First-principles data

At the DD-PBE0 on HSE06 geometries level, substitutional Al on the Zr site complexed with substitutional Y on the Hf site in HfZrO4 (HZO) in Pc (polar orthorhombic phase, Hf and Zr in alternate (001) planes, charge -1, spin 1/2, about C1 symmetry, nucleus: Zr with 7 O at 2.03 to 2.31 Å, 4.67 Å from the atom with the most spin) (remark: this charge is never the stable one) shows a ⁹¹Zr nuclear quadrupole coupling constant (NQCC) of 24.4 MHz and a spin density integrated over the atom's Voronoi cell of 0.001 electrons. According to PBEsol on HSE06 geometries, substitutional Hf on the Zr site complexed with substitutional Ti on the Zr site in monoclinic zirconium dioxide in P21/c (charge -1, spin 1/2, about C1 symmetry, nucleus: Zr with 7 O at 2.06 to 2.29 Å, 3.43 Å from the atom with the most spin) (remark: not checked against measurements) has a ⁹¹Zr nuclear quadrupole coupling constant (NQCC) of -19.2 MHz.